Calculated properties

DFT (r2SCAN) run on La3SnO2 (I4/mmm), (110) surface finished: WF = 2.04 eV
r²SCAN+rVV10 run on Br4 Ca1 Rb2 (I4/mmm) finished: incompressibility = 18 GPa